DFT results

At the HSE06-D3(BJ)//r2SCAN+rVV10 with a ωB97M-V cluster correction level, the reaction (O)2Ta(NMe2)3* + H2O → (O)2Ta(NMe2)2(OH)* + HNMe2 (co-reactant's ligand exchange; following O-H* + Ta(NMe2)5 → O-Ta(NMe2)4* + HNMe2 and then O-H* + O-Ta(NMe2)4* → (O)2Ta(NMe2)3* + HNMe2; the grafted Ta is bonded to two O of the surface) on a-SiO₂ slab with a surface OH concentration of 4.1 per nm² (lateral cell size 1.45 nm²) (remark: r2SCAN+rVV10 missed its lab check on barriers; a higher saddle may lie on the way; one patch of a glass that a learned potential made) shows an activation barrier (from the adsorbed state) of 0.58 eV, a transition-state energy (relative to the separated reactants) of -0.15 eV, a reverse barrier (from the adsorbed products) of 1.27 eV and an overall barrier (largest rise from any state to a later one, desorption included) of 1.09 eV.

At the r2SCAN+rVV10 level, the reaction Al(CH3)2* → AlCH3* + CH3* (decomposition of an adsorbed fragment; the group's CH3 moves to a surface Ge atom that is three or more bonds from its site, and its Al atom bonds to a surface Ge atom that is bonded to its site) at neighbouring atoms of two dimers in one row (Ge-Al(CH3)2 and Ge-CH3) on clean Ge(001)-(2×1) apart from the reaction site (lateral cell area of 2.56 nm²) (remark: this method missed its lab check on barriers; a higher saddle may lie on the way; may be too high, as neighbouring dimers tilt alike at a saddle; the surface rearranged as it relaxed) shows an activation barrier (from an intermediate) of 0.71 eV and a reverse barrier (from an intermediate) of 0.80 eV.